* slab model of the monoclinic HfO2 (001) surface (P21/c, free-standing, 6 cation layers), 2×1 cell, bare, doped with 2 Al for Hf and 1 O vacancy per 53 Å² cell, dopants in the second cation layer: LDA on r2SCAN+rVV10 geometries (remark: not checked against measurements) solution energy (taking up corundum and giving off monoclinic HfO2) 1.153 eV per Al, change on doping in the vacuum-level step (face near the dopants minus far face) -0.09 eV